Crystal; Symmetry; Case; Theory; Remark; Result
orthorhombic Pb4SnS3Se2; Imm2, #44; -; HSE06; -; calculated lowest direct band-gap energy E_dir 0.536 eV
(11-20)-oriented rhombohedral Zn2In2O5 surface; R3m, #160; thickness t = 5.2 Å; r2SCAN+D3(BJ)-ATM; -; EA 4.39 eV
monoclinic Sc6SiSe3S2; C2/m, #12; -; r2SCAN; -; shortest nearest-neighbor distance 2.590 Å
BaMg6Zn4; P-6m2; neutral Ba interstitial, 33-atom cell, from the pure elements; r2SCAN+D3(BJ); doubtful: it includes the strain energy of another functional's geometry; formation energy E_f 2.04 eV
orthorhombic Ca3Cu2O5; Immm, #71; neutral point defect V_Cu, 50-site supercell, all Δμ = 0 relative to the elemental phases; MACE-MPA-0 (machine-learned potential); -; formation energy E_f 1.01 eV
(110)-oriented tetragonal LaScAl2 surface; P4/mmm, #123; thickness t = 5.0 Å; r2SCAN+SOC; -; surface energy 1.05 J m⁻²
Sb6S4Te5; Cm; sheet, 2 layers; LDA; doubtful; EA 4.65 eV
(11-20)-oriented hexagonal ScAuSi surface; P-6m2, #187; thickness t = 4.2 Å; v2-sregTM; -; density of states within about 0.2 eV of the Fermi energy 0.801 states/eV per atom
(100)-oriented tetragonal Hf3In4 surface; P4/mbm, #127; thickness t = 15.2 Å; PBEsol; -; WF 3.90 eV
Sc6Ge2PTe3; C2/m; -; LDA; -; density of states within about 0.4 eV of the Fermi energy 0.311 states/eV per atom
monoclinic Pt2AgB; P2_1/m, #11; point defect Pb_Ag, site fraction 1/8; mBEEF; doubtful: it includes the strain energy of another functional's geometry; energy of substitution 0.56 eV
CrRhNi2; P4/mmm; V substituting for Cr, 1 in 8; PBEsol+DMFT; -; "largest long-lived d-shell local moment in the paramagnetic state 2.117 μ_B; largest instantaneous d-shell magnetic moment 2.848 μ_B"
hexagonal Ti3SiN2; P6_3/mmc, #194; -; PBEsol; -; density of states within about 0.4 eV of the Fermi energy 0.387 states/eV per atom
orthorhombic MoReS4; Pmmn, #59; two-dimensional structure, 1 monolayer; r2SCAN+rVV10; -; density of states within about 0.2 eV of the Fermi energy 0.535 states/eV per atom
rhombohedral Ti8Ta6Al; R-3, #148; -; HSE06; doubtful: it includes the strain energy of another functional's geometry; E_form 0.02 eV per atom
cubic SrTl; Pm-3m, #221; -; HSE06; -; calculated bandgap 0.00 eV
Co2AuSn4; R-3m; -; PBEsol; -; "elastic stiffness c33 200.0 GPa; elastic stiffness c44 59.83 GPa; Poisson's ratio (Voigt–Reuss–Hill average) 0.314; v_L (polycrystal) 4.276 km s⁻¹; S-wave velocity of the polycrystalline material 2.225 km s⁻¹; Debye characteristic temperature from elastic data 277.8 K"
(11-20)-oriented rhombohedral LaNi2Ga surface; R-3m, #166; thickness t = 12.4 Å; LDA; -; WF 3.69 eV
trigonal Ge3Si2C; P3m1, #156; -; PBEsol; -; V/N 18.2 A^3/atom
monoclinic ordered Sr0.5Ca0.5O2; C2/m, #12; -; r2SCAN+D4; doubtful: it relaxed to a cell whose proportions differ from the given one's by over 8%; harmonic average of the effective mass of holes over crystal directions 2.554 m₀
(110)-oriented L21 HfPd2Sn surface; -; thickness t = 6.9 Å; HSE06; -; density of states within about 0.2 eV of the Fermi energy 0.531 states/eV per atom
orthorhombic pentatantalum trisilicide (Ta5Si3); Fmmm, #69; point defect Au_Ta (site 1 of 3), site fraction 1/20; HSE06; -; energy of substitution 2.78 eV
tetragonal CsF2; I4/mmm, #139; -; r2SCAN+SOC; -; E_form -1.88 eV per atom
monoclinic ordered In0.125Ga0.25Al0.625P; Pm, #6; neutral point defect V_P (site 6 of 8), 32-atom host supercell; LDA; doubtful; "net spin magnetic moment per cell 0.092 μ_B; largest local spin magnetic moment μ_spin 0.006 μ_B"